Y3Ag2Ge4 in C2/m
functional: r²SCAN
calculated VBM–CBM gap: 0.0 eV

B2 TcV
functional: r²SCAN
calculated VBM–CBM gap: 0.0 eV

Cu3SeS in P6_3mc, hexagonal
functional: HSE
calculated VBM–CBM gap: 0.0 eV

SbOF (antimony(III) oxide fluoride) in Pbca, orthorhombic
functional: HSE
calculated VBM–CBM gap: 4.4 eV

UMg3Y2N6 in C2/m, monoclinic
functional: HSE
calculated VBM–CBM gap: 2.6 eV

Pt6ZnGa in P4/mmm
functional: r²SCAN
calculated VBM–CBM gap: 0.0 eV

AlLu3O6 in Cmc2_1, orthorhombic
functional: HSE
calculated VBM–CBM gap: 5.8 eV

MnCu4S4 in I-42m, tetragonal
functional: HSE
calculated VBM–CBM gap: 0.0 eV

Fe3MnTi4 in P4/mmm, tetragonal
functional: r²SCAN
calculated VBM–CBM gap: 0.0 eV

C15H16O4S in P-1, triclinic
functional: HSE
calculated VBM–CBM gap: 4.0 eV

VS2 (vanadium(IV) sulfide) in P6_3/mmc, hexagonal
functional: HSE
calculated VBM–CBM gap: 0.0 eV

BaAsO2Cl in Cmcm, orthorhombic
functional: HSE
calculated VBM–CBM gap: 4.2 eV

C22H26Cl2N6Pd in P-1, triclinic
functional: r2SCAN+rVV10
calculated VBM–CBM gap: 2.9 eV

SrTaO2N (strontium tantalum oxynitride) in Pmn2_1, orthorhombic
functional: HSE
calculated VBM–CBM gap: 2.2 eV
measured: SrTaO2N (I4/mcm): optical gap = 2.1 eV (powder, diffuse reflectance onset)

TmDyNa2Te4 in P2/m, monoclinic
functional: HSE
remark: 4f levels left out
calculated VBM–CBM gap: 1.8 eV

Sn2Ag14Te9 in P-1, triclinic
functional: HSE
calculated VBM–CBM gap: 0.8 eV